MnTiF6 in #225, fluorine-site oxygen (OF), substituted fraction x = 1/24; PBEsol+DMFT; largest lasting moment of a d shell in the paramagnet: 4.900 μB; largest instantaneous moment of a d shell: 4.910 μB
NaCu2H2Se2O10 in #12, neutral oxygen monovacancy (VO) (site 1 of 4), 34-atom supercell; PBEsol+DMFT; largest lasting moment of a d shell in the paramagnet: 0.977 μB; largest instantaneous moment of a d shell: 1.147 μB
CoTeS2 in #166, sulfur-site phosphorus (PS), 7.14% P-doped; PBEsol+DMFT; largest lasting moment of a d shell in the paramagnet: 0.125 μB; largest instantaneous moment of a d shell: 1.309 μB
Sr2TiTaO6 in #225; PBEsol+DMFT; largest lasting moment of a d shell in the paramagnet: 0.272 μB; largest instantaneous moment of a d shell: 1.308 μB